Calculated properties

formula	space group	system	theory	(ρ₀λ)_a, constant mean free path [×10⁻¹⁶ Ω m²]	ρ₀λ product along b (constant mean free path approximation) [×10⁻¹⁶ Ω m²]	c-axis ρ₀λ figure of merit in the constant-mean-free-path approximation [×10⁻¹⁶ Ω m²]	resistivity scaling figure of merit ρλ (constant-λ approximation, from orientation-averaged σ) [×10⁻¹⁶ Ω m²]
Pt5 Ti3	No. 72	r2SCAN structure, axes a < c < b	r²SCAN+SOC	18.5	34.1	25.7	24.5